1. Co1 Fe3 Mn2 (C2/m, no. 12): DFT (r2SCAN) N(E) within ~0.2 eV of E$_F$ 1.188 states/eV per atom, spin polarisation in the vicinity of the Fermi level -5.73 %, largest local spin magnetic moment μ$_{spin}$ 2.837 μB
2. La1 Si2 Zn1 (P2$_1$/m, no. 11), -0.75% uniaxial strain along [100]: BEEF-vdW N(E) within ~0.2 eV of E$_F$ 0.374 states/eV per atom, energy relative to the unstrained structure 0.217 meV atom⁻¹, stress along the uniaxial loading direction (positive for tension) -0.506 GPa
3. Ag5 Cu3 (I4mm, no. 107), -2% uniaxial strain along [100]: hybrid DFT (HSE06) N(E) within ~0.2 eV of E$_F$ 0.217 states/eV per atom, energy relative to the unstrained structure 1.632 meV atom⁻¹, stress along the uniaxial loading direction (positive for tension) -1.058 GPa
4. Co2Al3 (P-3m1), +1% biaxial strain in the (11-20) plane: DFT-PBEsol N(E) within ~0.2 eV of E$_F$ 0.799 states/eV per atom, energy relative to the unstrained structure 2.367 meV atom⁻¹, average in-plane stress (tensile positive) 2.811 GPa
5. C2 Se1 Sn1 Ti4 (P$\bar{6}$m2, no. 187), at 5 GPa: DFT-PBEsol N(E) within ~0.2 eV of E$_F$ 0.416 states/eV per atom
6. TaCu8 (I4/mmm): DFT-PBEsol N(E) within ~0.2 eV of E$_F$ 0.375 states/eV per atom
7. B4 Fe2 Mo1 (Immm, no. 71): WC N(E) within ~0.2 eV of E$_F$ 0.522 states/eV per atom, spin polarisation in the vicinity of the Fermi level -61.26 %, largest local spin magnetic moment μ$_{spin}$ 0.703 μB
8. Hg2Cd2S3Te (P4mm): r2SCAN-L N(E) within ~0.2 eV of E$_F$ 0.158 states/eV per atom
9. In1 Rh1 U1 (P$\bar{6}$2m, no. 189): LDA+SOC N(E) within ~0.2 eV of E$_F$ 2.012 states/eV per atom, largest local spin magnetic moment μ$_{spin}$ 1.260 μB, maximum absolute site-resolved orbital moment m$_{orb}$ 1.943 μB
10. Co1 V1 (Pm$\bar{3}$m, no. 221), +1.5% uniaxial strain along [111]: hybrid DFT (HSE06) N(E) within ~0.2 eV of E$_F$ 0.252 states/eV per atom, spin polarisation in the vicinity of the Fermi level 60.68 %, largest local spin magnetic moment μ$_{spin}$ 1.806 μB
11. Al5 Rh2 Ti1 (Cm, no. 8): AM05 N(E) within ~0.2 eV of E$_F$ 0.529 states/eV per atom
12. Ru1 Ti3 (P4/mmm, no. 123): hybrid DFT (HSE06) N(E) within ~0.2 eV of E$_F$ 0.788 states/eV per atom, average Fermi velocity 3.905 10⁵ m/s